Relaxed structures from a DFT study of B on Ga's site at the Sb core of the 30° Shockley partial in GaSb (F-43m)

They can include metastable forms and reference structures, such as a clean host or a free molecule. Learned potentials proposed many of the starting structures, and made any amorphous part.

The defect in the dipole's cell (BGa287Sb288, charge -2), relaxed in r2SCAN:
576
Lattice="23.1983 -21.2788 1.0439 21.9976 21.2788 -0.9209 0 0 17.3492" pbc="T T T"
Sb 13.518 10.164 -0.387
Ga 31.074 11.071 -0.31
Sb 18.603 6.635 -0.19
Sb 26.129 6.623 -0.163
Ga 21.111 7.512 -0.155
Ga 28.623 7.506 -0.222
Sb 21.088 10.167 -0.171
Sb 28.593 10.158 -0.225
Ga 16.039 11.047 -0.242
Ga 23.593 11.048 -0.166
Sb 16.074 13.714 -0.218
Ga 26.098 14.591 -0.16
Sb 23.71 3.083 -0.073
Ga 18.674 3.983 -0.112
Ga 26.201 3.97 -0.105
Sb 23.599 13.704 -0.129
Ga 18.594 14.596 -0.14
Sb 26.13 17.246 -0.079
Sb 18.664 17.255 -0.05
Ga 23.825 0.43 0.049
Ga 21.185 18.155 -0.022
Ga 16.387 0.459 0.12
Ga 29.066 -3.1 0.256
Sb 34.232 -3.878 0.428
Ga 14.012 -3.081 0.355
Sb 13.895 -0.397 0.373
Ga 11.607 -6.818 0.507
Ga 34.214 -6.564 0.533
Sb 11.627 -4.205 0.521
Sb 9.08 -7.577 0.642
Ga 6.62 -3.135 0.774
Ga 36.775 -3.039 0.935
Sb 6.714 -0.466 0.963
Ga 4.266 0.473 1.062
Sb 44.602 -0.458 1.179
Ga 42.125 0.449 1.243
Sb 4.57 3.118 1.286
Ga 7.123 3.981 1.347
Sb 36.94 -0.39 1.405
Sb 7.187 6.642 1.466
Ga 37.314 4.058 1.618
Sb 37.352 6.698 1.656
Ga 9.732 7.481 1.681
Sb 34.83 3.221 1.822
Ga 32.359 7.566 1.797
Sb 32.34 10.204 1.827
Ga 12.258 11.092 1.752
Sb 12.419 2.72 1.9
Sb 14.781 6.57 1.869
Sb 29.886 6.635 1.935
Sb 17.302 10.15 1.937
Sb 10.569 -0.57 2.006
Ga 14.84 3.892 1.989
Ga 29.946 3.98 2.001
Sb 22.377 6.628 2.02
Ga 17.3 7.481 1.963
Ga 24.877 7.51 2.008
Sb 24.85 10.166 1.997
Ga 19.816 11.041 1.996
Ga 27.349 11.053 1.953
Sb 19.839 13.703 2.03
Sb 27.352 13.707 1.986
Sb 32.52 -0.436 2.12
Sb 19.948 3.093 2.078
Sb 27.463 3.086 2.065
Ga 22.446 3.974 2.085
Ga 22.349 14.593 2.05
Sb 22.406 17.251 2.139
Ga 24.913 18.152 2.117
Sb 25.125 -0.456 2.21
B 12.678 0.379 2.217
Ga 20.103 0.445 2.246
Ga 27.619 0.432 2.162
Ga 22.763 -17.266 2.336
Sb 17.618 -0.448 2.293
Sb 20.26 -18.164 2.374
Sb 22.831 -14.61 2.421
Ga 25.344 -13.727 2.43
Ga 22.83 -6.641 2.435
Sb 22.768 -3.988 2.368
Ga 17.748 -3.101 2.397
Ga 25.271 -3.108 2.371
Ga 17.845 -13.702 2.491
Sb 17.849 -11.052 2.518
Sb 25.368 -11.069 2.462
Ga 20.349 -10.174 2.467
Ga 27.886 -10.191 2.509
Sb 20.327 -7.521 2.453
Sb 27.878 -7.531 2.485
Ga 15.314 -6.66 2.54
Sb 15.27 -4.011 2.485
Sb 30.354 -3.982 2.468
Ga 32.863 -3.054 2.526
Ga 30.397 -6.644 2.567
Ga 10.385 -3.184 2.623
Sb 32.949 -11.114 2.674
Ga 12.847 -10.216 2.661
Sb 12.833 -7.575 2.696
Sb 35.481 -7.505 2.736
Ga 34.81 0.706 2.655
Ga 7.848 -6.679 2.829
Sb 7.883 -4.028 2.886
Ga 38.012 -6.654 2.983
Ga 8.21 0.472 3.001
Sb 38.07 -3.992 3.075
Ga 40.617 -3.125 3.172
Sb 3.061 -0.46 3.216
Ga 0.585 0.457 3.281
Sb 40.894 -0.469 3.397
Ga 38.426 0.396 3.502
Sb 8.441 3.088 3.509
Sb 38.536 3.088 3.729
Ga 36.109 7.564 3.845
Ga 11.037 3.802 3.909
Sb 11.017 6.511 3.86
Sb 13.52 10.168 3.946
Ga 33.624 4.171 3.983
Sb 33.588 6.779 3.978
Ga 13.513 7.486 4.006
Ga 31.093 11.06 4.021
Sb 18.597 6.627 4.148
Ga 28.633 7.52 4.11
Sb 28.599 10.171 4.11
Ga 16.039 11.054 4.092
Sb 16.063 13.723 4.122
Sb 16.168 3.091 4.189
Sb 31.207 3.091 4.152
Ga 18.677 3.974 4.233
Ga 26.204 3.969 4.231
Sb 26.141 6.625 4.172
Ga 21.107 7.509 4.18
Sb 21.089 10.166 4.164
Ga 23.595 11.052 4.169
Sb 23.611 13.71 4.203
Ga 18.585 14.596 4.202
Ga 26.114 14.6 4.171
Sb 26.17 17.259 4.249
Sb 13.663 -0.389 4.258
Ga 31.274 0.409 4.299
Sb 23.714 3.086 4.262
Sb 18.644 17.255 4.3
Ga 21.162 18.153 4.321
Sb 21.388 -0.452 4.4
Sb 28.803 -0.458 4.385
Ga 16.22 0.448 4.374
Ga 23.875 0.435 4.376
Sb 23.995 -18.16 4.497
Ga 26.519 -17.266 4.508
Ga 21.505 -3.103 4.528
Ga 19.018 -17.269 4.563
Sb 19.08 -14.61 4.64
Sb 26.595 -14.609 4.601
Ga 21.581 -13.723 4.6
Sb 21.597 -11.066 4.632
Ga 24.105 -10.184 4.628
Sb 24.087 -7.528 4.613
Ga 26.6 -6.653 4.639
Ga 19.074 -6.64 4.625
Sb 19.013 -3.989 4.562
Sb 26.542 -3.997 4.562
Ga 29.049 -3.104 4.602
Ga 13.979 -3.045 4.596
Ga 29.123 -13.732 4.667
Sb 29.159 -11.067 4.691
Ga 16.602 -10.175 4.701
Sb 16.58 -7.527 4.693
Sb 14.117 -11.082 4.795
Ga 31.689 -10.191 4.817
Sb 31.702 -7.511 4.76
Ga 11.547 -6.643 4.85
Sb 34.249 -3.881 4.762
Ga 34.221 -6.567 4.866
Sb 11.524 -3.974 4.866
Sb 9.075 -7.571 4.978
Ga 6.68 -3.126 5.098
Sb 6.947 -0.465 5.197
Ga 34.898 0.699 5.17
Ga 36.817 -3.082 5.25
Ga 4.436 0.455 5.326
Sb 44.516 -0.457 5.548
Ga 42.037 0.451 5.631
Sb 4.594 3.11 5.613
Sb 37.185 -0.461 5.687
Ga 7.136 3.977 5.679
Sb 7.195 6.639 5.791
Ga 37.341 4.063 5.915
Sb 37.361 6.701 5.99
Ga 9.743 7.458 5.997
Sb 34.873 3.198 6.071
Ga 12.257 11.09 6.087
Sb 12.328 3.031 6.2
Sb 14.801 6.619 6.21
Ga 32.352 7.579 6.181
Sb 32.339 10.215 6.185
Ga 14.848 3.954 6.318
Ga 29.937 3.986 6.3
Sb 29.879 6.641 6.273
Ga 17.319 7.508 6.301
Ga 24.874 7.501 6.34
Sb 17.312 10.17 6.271
Sb 24.841 10.155 6.332
Ga 19.827 11.049 6.331
Ga 27.338 11.033 6.292
Sb 27.327 13.682 6.329
Sb 32.742 -0.38 6.4
Sb 19.95 3.09 6.416
Sb 27.456 3.087 6.406
Ga 22.448 3.968 6.424
Sb 22.374 6.622 6.354
Sb 19.85 13.708 6.362
Ga 22.36 14.598 6.38
Ga 24.927 18.161 6.436
Sb 17.58 -0.451 6.527
Ga 20.077 0.439 6.523
Ga 27.572 0.433 6.548
Sb 22.42 17.255 6.463
Sb 25.093 -0.459 6.578
Ga 12.552 0.413 6.641
Sb 20.243 -18.162 6.718
Ga 22.752 -17.264 6.679
Sb 22.762 -3.989 6.711
Ga 17.739 -3.097 6.714
Ga 25.264 -3.11 6.712
Sb 22.825 -14.608 6.761
Ga 17.852 -13.7 6.825
Ga 25.338 -13.719 6.77
Sb 25.369 -11.061 6.8
Ga 20.35 -10.172 6.808
Ga 27.889 -10.183 6.849
Sb 20.323 -7.52 6.798
Sb 27.888 -7.52 6.822
Ga 15.307 -6.627 6.848
Ga 22.825 -6.642 6.778
Sb 15.249 -3.966 6.765
Sb 30.377 -3.96 6.8
Ga 32.892 -3.015 6.848
Sb 17.851 -11.051 6.86
Ga 30.409 -6.627 6.9
Sb 32.953 -11.129 7.003
Ga 12.848 -10.215 6.962
Sb 12.836 -7.575 6.959
Sb 35.475 -7.506 7.077
Ga 10.3 -3.245 7.141
Ga 7.818 -6.721 7.171
Ga 38.003 -6.652 7.333
Sb 7.816 -4.083 7.257
Sb 38.049 -3.987 7.442
Ga 40.591 -3.116 7.523
Sb 3.121 -0.449 7.472
Ga 7.93 0.477 7.502
Ga 0.641 0.455 7.556
Sb 10.29 -0.656 7.737
Sb 40.771 -0.45 7.792
Ga 38.283 0.486 7.94
Sb 8.39 3.086 7.868
Sb 38.508 3.145 8.081
Sb 10.988 6.57 8.231
Ga 36.107 7.571 8.18
Ga 10.977 3.883 8.296
Ga 33.64 4.01 8.294
Sb 33.624 6.668 8.303
Ga 13.507 7.5 8.35
Sb 13.52 10.178 8.286
Sb 28.591 10.155 8.449
Ga 16.043 11.054 8.43
Ga 31.073 11.068 8.362
Ga 31.402 0.478 8.546
Sb 16.169 3.086 8.517
Sb 31.174 3.122 8.478
Sb 18.604 6.636 8.485
Sb 26.128 6.621 8.511
Ga 21.113 7.511 8.517
Ga 28.622 7.504 8.451
Sb 21.087 10.167 8.503
Ga 23.592 11.046 8.507
Sb 16.074 13.719 8.456
Sb 23.595 13.703 8.544
Ga 18.596 14.598 8.533
Ga 26.094 14.589 8.511
Sb 23.708 3.082 8.603
Ga 18.669 3.982 8.563
Ga 26.2 3.968 8.571
Sb 26.123 17.244 8.593
Sb 18.664 17.257 8.624
Sb 21.311 -0.45 8.735
Sb 28.908 -0.448 8.685
Ga 16.434 0.446 8.728
Ga 23.807 0.428 8.72
Ga 21.186 18.155 8.65
Sb 24.007 -18.161 8.824
Ga 26.528 -17.266 8.834
Sb 13.986 -0.477 8.765
Ga 19.013 -17.263 8.91
Sb 26.602 -14.609 8.929
Ga 21.578 -13.72 8.941
Sb 18.989 -3.981 8.896
Sb 26.551 -3.987 8.897
Ga 21.485 -3.1 8.864
Ga 29.064 -3.1 8.933
Sb 19.074 -14.604 8.983
Ga 29.131 -13.738 9.001
Sb 21.599 -11.063 8.971
Sb 29.16 -11.072 9.026
Ga 16.586 -10.166 9.033
Ga 24.107 -10.181 8.968
Sb 16.554 -7.511 9.021
Sb 24.094 -7.524 8.95
Ga 19.053 -6.634 8.962
Ga 26.606 -6.645 8.976
Ga 14.031 -3.131 8.97
Sb 14.093 -11.058 9.132
Ga 31.689 -10.195 9.147
Sb 31.698 -7.513 9.095
Sb 34.232 -3.878 9.102
Ga 11.606 -6.816 9.177
Ga 34.214 -6.565 9.207
Sb 11.622 -4.205 9.183
Sb 9.078 -7.58 9.314
Ga 6.61 -3.131 9.448
Ga 36.775 -3.039 9.61
Sb 6.652 -0.457 9.616
Ga 4.216 0.478 9.72
Sb 44.604 -0.458 9.851
Ga 42.127 0.447 9.916
Sb 4.561 3.118 9.961
Ga 7.117 3.985 10.031
Sb 36.943 -0.39 10.081
Sb 7.18 6.646 10.143
Ga 37.315 4.059 10.293
Sb 37.352 6.699 10.331
Ga 9.719 7.5 10.362
Ga 12.259 11.098 10.428
Sb 12.363 3.042 10.53
Sb 34.831 3.221 10.496
Sb 14.811 6.634 10.545
Ga 32.358 7.566 10.472
Sb 32.339 10.204 10.501
Ga 14.864 3.974 10.649
Sb 29.885 6.635 10.61
Ga 17.326 7.517 10.639
Sb 17.313 10.177 10.613
Ga 27.34 11.037 10.627
Sb 10.361 -0.668 10.678
Sb 27.462 3.086 10.74
Ga 29.946 3.979 10.676
Sb 22.373 6.624 10.695
Ga 24.873 7.503 10.683
Sb 24.842 10.157 10.672
Ga 19.827 11.054 10.67
Sb 19.843 13.713 10.706
Sb 27.333 13.688 10.659
Ga 22.353 14.597 10.724
Sb 32.522 -0.436 10.794
Ga 27.608 0.43 10.837
Sb 19.941 3.091 10.753
Ga 22.44 3.97 10.76
Sb 22.406 17.254 10.813
Ga 24.911 18.152 10.791
Sb 25.109 -0.455 10.884
Ga 12.734 0.436 10.931
Ga 20.081 0.442 10.916
Sb 20.259 -18.166 11.047
Ga 22.761 -17.266 11.009
Sb 22.759 -3.984 11.042
Ga 25.264 -3.107 11.045
Sb 17.593 -0.447 10.961
Sb 22.832 -14.61 11.094
Ga 25.345 -13.727 11.105
Sb 25.369 -11.069 11.136
Ga 20.346 -10.169 11.142
Sb 20.319 -7.516 11.128
Ga 22.823 -6.637 11.11
Sb 30.355 -3.985 11.141
Ga 17.744 -3.098 11.07
Ga 17.843 -13.693 11.167
Sb 17.843 -11.04 11.193
Ga 27.886 -10.191 11.185
Sb 27.879 -7.531 11.159
Ga 15.308 -6.647 11.211
Ga 30.399 -6.647 11.242
Sb 15.262 -3.995 11.155
Ga 32.863 -3.054 11.201
Ga 12.845 -10.213 11.335
Ga 10.337 -3.252 11.293
Ga 34.812 0.706 11.329
Sb 32.945 -11.1 11.35
Sb 12.83 -7.571 11.369
Sb 35.482 -7.5 11.411
Ga 7.826 -6.713 11.501
Sb 7.845 -4.073 11.56
Ga 38.014 -6.651 11.658
Ga 8.108 0.455 11.677
Sb 38.072 -3.99 11.75
Ga 40.619 -3.124 11.848
Sb 3.054 -0.46 11.895
Ga 0.581 0.454 11.958
Sb 40.899 -0.468 12.074
Ga 38.43 0.396 12.178
Sb 8.424 3.071 12.186
Sb 38.537 3.088 12.404
Ga 36.109 7.566 12.52
Ga 10.99 3.883 12.626
Sb 10.995 6.571 12.564
Sb 13.52 10.18 12.626
Ga 33.624 4.172 12.658
Sb 33.588 6.78 12.653
Ga 13.512 7.5 12.689
Ga 31.092 11.056 12.697
Sb 31.208 3.091 12.827
Sb 18.597 6.631 12.824
Sb 26.139 6.623 12.847
Ga 28.632 7.517 12.786
Sb 21.088 10.167 12.84
Sb 28.597 10.168 12.785
Ga 23.593 11.05 12.845
Ga 16.04 11.063 12.771
Sb 16.065 13.73 12.8
Ga 26.11 14.594 12.848
Sb 16.151 3.092 12.859
Sb 23.71 3.085 12.937
Ga 18.662 3.974 12.904
Ga 26.201 3.967 12.905
Ga 21.107 7.509 12.857
Sb 23.606 13.708 12.879
Ga 18.587 14.6 12.879
Sb 26.161 17.253 12.926
Ga 31.273 0.409 12.971
Sb 18.646 17.259 12.977
Ga 21.165 18.155 12.999
Sb 28.802 -0.459 13.056
Sb 21.361 -0.448 13.085
Ga 16.288 0.448 13.11
Ga 23.855 0.433 13.053
Sb 23.991 -18.162 13.17
Ga 19.019 -17.268 13.236
Ga 26.512 -17.266 13.183
Sb 19.005 -3.983 13.24
Sb 26.54 -3.997 13.234
Ga 21.498 -3.099 13.204
Sb 13.795 -0.469 13.24
Sb 19.08 -14.609 13.312
Sb 26.594 -14.609 13.277
Ga 21.582 -13.722 13.273
Ga 29.121 -13.731 13.349
Sb 21.596 -11.065 13.305
Ga 24.105 -10.184 13.302
Sb 24.086 -7.527 13.285
Ga 26.599 -6.652 13.313
Ga 19.066 -6.635 13.302
Ga 14.009 -3.111 13.329
Ga 29.049 -3.106 13.274
Sb 29.159 -11.066 13.367
Ga 16.597 -10.159 13.379
Sb 16.567 -7.506 13.377
Sb 31.704 -7.509 13.436
Sb 34.252 -3.88 13.435
Sb 14.116 -11.078 13.47
Ga 31.688 -10.189 13.501
Ga 11.544 -6.641 13.526
Ga 34.222 -6.566 13.543
Sb 11.523 -3.973 13.541
Sb 9.073 -7.576 13.652
Ga 6.672 -3.145 13.776
Ga 34.9 0.699 13.844
Ga 36.819 -3.082 13.926
Sb 6.924 -0.483 13.893
Ga 4.424 0.45 14.014
Sb 44.524 -0.457 14.233
Ga 42.043 0.45 14.309
Sb 4.586 3.106 14.285
Sb 37.187 -0.46 14.362
Ga 7.127 3.972 14.352
Sb 7.194 6.636 14.47
Ga 37.342 4.064 14.589
Sb 34.874 3.198 14.745
Sb 37.362 6.702 14.664
Ga 9.735 7.468 14.716
Ga 12.256 11.092 14.77
Sb 12.326 3.028 14.88
Sb 14.799 6.62 14.889
Sb 29.879 6.641 14.949
Ga 32.352 7.579 14.857
Sb 17.311 10.17 14.947
Sb 32.339 10.215 14.862
Ga 14.84 3.955 14.995
Ga 29.937 3.985 14.974
Sb 22.373 6.623 15.03
Ga 17.317 7.509 14.977
Ga 24.874 7.502 15.016
Sb 24.841 10.156 15.008
Ga 19.826 11.049 15.007
Ga 27.339 11.035 14.967
Sb 19.85 13.708 15.039
Sb 27.329 13.685 15.005
Sb 32.743 -0.38 15.072
Sb 19.946 3.091 15.088
Sb 27.456 3.086 15.08
Ga 22.445 3.969 15.097
Ga 22.36 14.598 15.058
Sb 22.421 17.255 15.141
Ga 24.928 18.159 15.116
Sb 25.091 -0.459 15.248
Ga 20.078 0.441 15.236
Ga 27.571 0.431 15.218
Sb 17.582 -0.449 15.277
Sb 20.244 -18.162 15.392
Ga 22.752 -17.266 15.354
Sb 22.826 -14.609 15.435
Ga 25.338 -13.72 15.445
Sb 22.761 -3.989 15.384
Ga 17.743 -3.098 15.403
Ga 25.264 -3.111 15.385
Ga 17.853 -13.699 15.496
Sb 17.851 -11.05 15.531
Sb 25.369 -11.062 15.473
Ga 20.35 -10.172 15.482
Ga 27.889 -10.182 15.524
Sb 20.322 -7.52 15.47
Sb 27.888 -7.52 15.495
Ga 22.825 -6.642 15.451
Sb 15.252 -3.963 15.511
Sb 30.378 -3.96 15.473
Ga 32.893 -3.016 15.521
Ga 12.599 0.449 15.496
Ga 12.848 -10.214 15.638
Sb 12.834 -7.573 15.637
Ga 15.305 -6.624 15.555
Ga 30.41 -6.627 15.575
Sb 32.951 -11.122 15.694
Sb 35.476 -7.505 15.754
Ga 7.823 -6.72 15.846
Ga 10.315 -3.243 15.826
Sb 7.826 -4.082 15.932
Ga 38.004 -6.651 16.011
Sb 38.051 -3.986 16.118
Ga 40.592 -3.114 16.2
Sb 3.136 -0.453 16.169
Ga 0.654 0.454 16.244
Ga 7.943 0.478 16.182
Sb 10.316 -0.646 16.428
Sb 40.771 -0.449 16.468
Sb 8.395 3.08 16.534
Ga 38.283 0.487 16.615
Sb 38.508 3.145 16.756
Sb 10.997 6.507 16.923
Ga 36.107 7.57 16.854
Ga 11 3.787 17.04
Ga 33.64 4.009 16.968
Sb 33.624 6.667 16.978
Ga 13.496 7.482 17.032
Ga 31.404 0.477 17.219
Sb 16.173 3.092 17.193
Sb 31.174 3.121 17.152
Sb 21.335 -0.452 17.422
Sb 28.91 -0.449 17.356
Sb 24.008 -18.162 17.501
Ga 26.529 -17.269 17.51
Ga 21.493 -3.103 17.542
Ga 19.015 -17.264 17.583
Sb 26.601 -14.611 17.605
Ga 21.579 -13.722 17.614
Sb 21.601 -11.065 17.644
Ga 24.109 -10.182 17.641
Sb 24.096 -7.525 17.623
Ga 19.059 -6.639 17.639
Ga 26.608 -6.645 17.648
Sb 18.999 -3.986 17.577
Sb 26.553 -3.988 17.57
Sb 19.075 -14.606 17.654
Ga 29.129 -13.741 17.677
Sb 29.16 -11.073 17.701
Ga 16.591 -10.178 17.71
Sb 16.563 -7.526 17.706
Sb 14.094 -11.06 17.806
Ga 31.687 -10.19 17.83
Sb 31.696 -7.509 17.773
